Ti2GeN (P6_3/mmc) by DFT-r2SCAN => calculated VBM–CBM gap 0.00 eV
V2Mg3O8 (P4_332) by r2SCAN+U => magnetic moment 0.00 μB per atom